formula & symmetry & method & volume [Å³ per atom] \\
\hline
Ge5Si3 & Cm & LDA & 21.5 \\